{"formula": "wurtzite AlN", "case": "hydrogen–germanium defect pair (H_i–Ge_Al), charge +1, spin 1/2, about Cs symmetry, nucleus: N with 4 Al at 1.89 to 1.93 Å and 1 H at 2.10 Å, 2.1 Å from the atom with the most spin", "xc": "r2SCAN on HSE06 geometries", "remark": "this charge is never the stable one", "quadrupole coupling eQVzz/h of ¹⁴N [MHz]": 0.24, "net spin on the atom (in its Voronoi cell) [electrons]": 0.071}